Computed values

According to r2SCAN, Pt4Re2N (0001) (space group P63/mmc) has a surface energy σ of 1.5 J/m2.
At the r2SCAN level, the (001) surface of Sc2SnTe (space group P4/nmm) shows a surface energy σ of 0.3 J/m2.
At the r2SCAN+rVV10 level, ZnRhSb (211) (space group F-43m) (remark: perhaps lowered by a distortion) shows a surface energy σ of 1.3 J/m2.
At the r2SCAN level, Be3Zn2Si5N10 (20-1) (space group Pc) shows a surface energy σ of 2.3 J/m2.
According to r2SCAN, V12SnMg5O36 (201) (space group C2/m) (remark: may be polar) has a surface energy σ of 0.7 J/m2.
At the r2SCAN level, ScYS3 (01-12) (space group R3c) shows a surface energy σ of 0.6 J/m2.
According to r2SCAN, Gd2RbH2S2 (01-15) (space group R-3m) has a surface energy σ of 0.5 J/m2.
At the r2SCAN level, the (021) surface of Ca5Al2 (space group Ibam) shows a surface energy σ of 0.6 J/m2.
According to r2SCAN+rVV10, zinc selenide (100) has a surface energy σ of 0.7 J/m2. In experiments on ZnSe (F-43m), the surface energy is 0.6 J/m² ((110) face, fracture energy, fracture experiments).
At the r2SCAN level, the (110) surface of PbZrO3 (space group Pbam) shows a surface energy σ of 1.0 J/m2.
At the r2SCAN level, Th3Si4 (100) (space group Immm) shows a surface energy σ of 1.1 J/m2.
At the r2SCAN level, ZnCaS2 (010) (space group Pna21) shows a surface energy σ of 0.5 J/m2.